Ni2MnFe in P-6m2, 4 + 4 superlattice
functional: DFT (PBEsol)
net magnetic moment μ: 0.72 μB per atom

tetragonal LaScTaNbO₈ in I4̄, superlattice with 1/1 periodicity
functional: revPBE
theoretical VBM–CBM gap: 3.65 eV

Sb₂Te₃ (antimony(III) telluride), 2D form, two monolayers stacked with a 180° twist, tellurium above tellurium
functional: PBE+D3(BJ)
valence band maximum below the vacuum level: 4.71 eV

trigonal GdScO₃ (gadolinium scandate) in P3̄m1, superlattice with 2/2 periodicity
functional: DFT (PBE)
hole effective mass (harmonic mean over directions): 1.187 m_0
largest atomic spin magnetic moment: 6.741 μ_B

BiAsSe₂Te, 2D form
functional: DFT-LDA
E_f: -0.16 eV atom⁻¹

WSSe, 2D form
functional: PW91
theoretical minimum direct band gap: 1.819 eV

trigonal Hf₂ZrCB₂ in P3m1
functional: PET-OMat-S (machine-learned potential)
isotropic shear modulus μ (Hill approximation): 94.01 GPa
Young's modulus (Voigt–Reuss–Hill average): 240.4 GPa
elastic tensor component C11: 306.3 GPa
elastic tensor component C12: 116.5 GPa
elastic tensor component C13: 134.9 GPa
elastic tensor component C33: 249.3 GPa

orthorhombic PdPtGe₂ in Pmc2₁
functional: DFT (PBEsol)
theoretical VBM–CBM gap: 0.00 eV

InScSTe₂, 2D form, 180°-twisted bilayer with S directly above non-interfacial Te
functional: r2SCAN meta-GGA
remark: doubtful
valence band maximum below the vacuum level: 5.21 eV

orthorhombic BaSrTi₂O₆ (BST50) in Pmma, superlattice with 2/2 periodicity
functional: rigid-ion Morse (force field)
V/N: 12.4 Å³/atom

MoTe2, sheet, two layers, parallel, Te over Te
functional: DFT-LDA
interlayer binding energy E_b of the two sheets: 0.081 J/m²

trigonal Li₂CuHgSb₂ in P3m1, superlattice with 4/4 periodicity
functional: PBEsol+D3(BJ)
remark: doubtful: it includes the strain energy of another functional's geometry
E_f: -0.28 eV atom⁻¹